{"compound": "the reaction Mo(PhMe)2* → Mo(PhMe)* + PhMe* on Mo(110) precovered with 9.1 H per nm²", "system": "1.75 nm² cell", "method": "optB88-vdW//rev-vdW-DF2", "remark": "the same calculation in rev-vdW-DF2 missed its lab check on clean surfaces' barriers; the path may rise further; only an estimate, as no saddle converged", "activation energy (Ea) relative to the adsorbed reactant state [eV]": 0.92}
{"compound": "SiBrCl(ads) → SiCl(ads) + Br(ads) on Si-terminated Mo5Si3(110)", "method": "RPBE//rev-vdW-DF2", "activation energy (Ea) relative to the adsorbed reactant state [eV]": 0.65}
{"compound": "the reaction cyclo[CH2CH2CH2CH2CH2CH2CH2CH2]* → cyclo[CH2CH2CH2CH2CH2CH2CH2CH]* + H* on Pt(111)", "method": "r2SCAN+rVV10//rev-vdW-DF2", "remark": "the same calculation in rev-vdW-DF2 missed its lab check", "activation energy (Ea) relative to the adsorbed reactant state [eV]": 0.63, "apparent activation energy relative to the gas-phase reactant [eV]": -0.45}
{"compound": "reaction Ru(acac)2(CO)2* → Ru(acac)2(CO)* + CO* on Ru(0001) precovered with 5.0 CH3 per nm²", "system": "1.59 nm² cell, acac: acetylacetonate", "method": "rev-vdW-DF2", "remark": "this method missed its lab check on clean surfaces' barriers", "activation energy (Ea) relative to the adsorbed reactant state [eV]": 0.23, "transition-state energy relative to that on the clean surface, both referenced to the gas phase [eV]": 1.48}
{"compound": "Si2H6(ads) → SiH3SiH2(ads) + H(ads) on Si-terminated RhSi(011) (MnP type, axes b < a < c)", "method": "r2SCAN+rVV10//rev-vdW-DF2", "remark": "the same calculation in rev-vdW-DF2 missed its lab check; further bonds break past the saddle", "activation energy (Ea) relative to the adsorbed reactant state [eV]": 0.01, "apparent activation energy relative to the gas-phase reactant [eV]": -1.04}
{"compound": "Si(CH3)(CHCH2)* → SiCH3* + CH2CH* on the Al/Cu-terminated θ-CuAl2(101) surface", "method": "rev-vdW-DF2", "remark": "this method missed its lab check; the surface itself rearranges", "activation energy (Ea) relative to the adsorbed reactant state [eV]": 0.63}
{"compound": "the reaction cyclo[CCCHCHCHCH]* → cyclo[CCCCHCHCH]* + H* on Rh(100)", "method": "optB88-vdW//rev-vdW-DF2", "remark": "the same calculation in rev-vdW-DF2 missed its lab check", "activation energy (Ea) relative to the adsorbed reactant state [eV]": 1.67}
{"compound": "the reaction Mo(NH3)(PF3)4* → Mo(NH2)(PF3)4* + H* on Mo/N-terminated β-Mo2N(001)", "method": "optB88-vdW//rev-vdW-DF2", "remark": "the same calculation in rev-vdW-DF2 missed its lab check", "activation energy (Ea) relative to the adsorbed reactant state [eV]": 0.72}